{"compound": "CaLa2O4", "space_group": "Fd-3m, cubic", "method": "MACE-MPA-0 (machine-learned potential)", "lowest optical phonon at the zone centre (negative if imaginary) [cm⁻¹]": 57.75}
{"compound": "CH3SiNO", "space_group": "Pnma, orthorhombic", "method": "evGW0@r2SCAN", "calculated smallest direct gap [eV]": 9.265}
{"compound": "ZnSnAsP", "space_group": "I212121", "system": "+1.2% uniaxial strain along [100]", "method": "PBEsol", "volume [Å³/atom]": 23.7}
{"compound": "NiRuGe2", "space_group": "P21/m", "method": "PET-OMat-S (machine-learned potential)", "shear modulus (Hill average) [GPa]": 61.17, "Young's modulus (Hill average) [GPa]": 162.0, "Poisson's ratio (Hill average)": 0.324, "longitudinal speed of sound in a polycrystal [km/s]": 5.105, "transverse speed of sound in a polycrystal [km/s]": 2.606, "elastic Debye temperature [K]": 360.2}
{"compound": "AsBa3Br2Cl", "space_group": "P4/mmm, tetragonal", "system": "lattice parameters set to Sr3AsClBr2 values", "method": "LDA", "bulk modulus [GPa]": 65}
{"compound": "PPtRu", "space_group": "F-43m, cubic", "method": "PBEsol+DMFT", "calculated band gap [eV]": 0.00}
{"compound": "Al3Ru2", "space_group": "I4/mmm, tetragonal", "system": "+1.5% strain applied along the [100] axis", "method": "PBEsol", "volume [Å³/atom]": 13.5}
{"compound": "gamma-Nb4N3", "space_group": "I4/mmm", "system": "-0.75% uniaxial strain along [110]", "method": "PET-OMat-S (machine-learned potential)", "energy relative to the unstrained cell [meV/atom]": 0.638, "uniaxial stress, positive in tension [GPa]": -2.265}
{"compound": "BCuTi", "space_group": "R-3m, rhombohedral", "method": "PBEsol", "volume [Å³/atom]": 11.4}
{"compound": "phenacite-type germanium nitride", "system": "under biaxial strain of +3% in the (11-20) plane", "method": "DD-r2SCANH", "calculated smallest direct gap [eV]": 3.898}
{"compound": "CoGe2Ir3", "space_group": "P-6m2, hexagonal", "system": "at a pressure of 8 GPa", "method": "LDA", "calculated band gap [eV]": 0.00}
{"compound": "CuPd3Pt2", "space_group": "P4/mmm, tetragonal", "method": "HSE06", "density of states within about 0.2 eV of the Fermi level [states/eV per atom]": 0.913}